Simulation summary

Crystal  Case  Theory  Remark  Ge segregation energy relative to the film center, negative when favorable [eV per Ge]
unsupported (010) nanosheet comprising 6 cationic layers of orthorhombic Pca21-ZrO2  polarization along c, 2×1 in-plane cell, no adsorbates, 1 Ge-for-Zr substitutions per 54 Å² cell, dopants one cation layer below the surface  LDA on r2SCAN+rVV10 geometries  the same calculation in r2SCAN+rVV10 missed its lab check  -0.383